{"formula": "bilayer ruthenate Ca3Ru2O7", "xc": "r²SCAN", "net magnetic moment μ [μ_B/atom]": 0.33}
{"formula": "CrB-type NiB", "case": "temp. 300 K", "xc": "r²SCAN", "remark": "metallic, and in good metals electrons carry most of the heat; the lattice part leaves out scattering by electrons, so may be too high", "electronic thermal conductivity from the Wiedemann–Franz law at 300 K [W m-1 K-1]": 75, "κph [W m-1 K-1]": 24, "phonon thermal conductivity of the isotopically pure crystal [W m-1 K-1]": 26, "phonon thermal conductivity for a grain size of 100 nm [W m-1 K-1]": 15, "lattice heat diffusivity [mm²/s]": 6.1, "isochoric heat capacity per unit volume [MJ/(m³ K)]": 3.89, "anharmonic linewidth/frequency (heat-capacity-weighted, %)": 0.94, "observed": "thermal conductivity 21.9 W/(m K)"}
{"formula": "CoSb2-type RhP2", "case": "temp. 300 K", "xc": "r²SCAN", "cubic anharmonic force as a percentage of the harmonic force at classical thermal displacements": 12, "4ph percentage of the scattering rate of heat-carrying modes": 2, "coherence contribution to lattice thermal conductivity in percent": 0.00}
{"formula": "Mg6SnO8", "sg": "Fm-3m, #225", "case": "hole carriers", "xc": "HSE06 + SOC", "300 K Seebeck coefficient when doped to 1e+18 carriers per cubic centimeter [μV/K]": 753, "300 K Seebeck coefficient when doped to 1e+19 carriers per cubic centimeter [μV/K]": 554, "300 K Seebeck coefficient when doped to 1e+20 carriers per cubic centimeter [μV/K]": 356, "300 K Seebeck coefficient when doped to 1e+21 carriers per cubic centimeter [μV/K]": 158}